α-cristobalite SiO2(101) surface with 4.9 single silanol groups per nm², band of the bend of OH bonded to Si (mixed with the Si-O stretch of OH bonded to Si; motion of the slab's own bonds; the lower in wavenumber of 2 such; one mode per cell) at the reacting site before the step O-SiMe3* + AlMe3 → O-AlMe2* + SiMe4 (earlier: SiMe3(NMe2) binds at O-H and loses NMe2 as HNMe2), 1.6 nm² cell / DFT (PBEsol) (remark: not checked against measurements; rough, from few k-points) / infrared intensity per cell, sum of the two in-plane polarizations 44 km/mol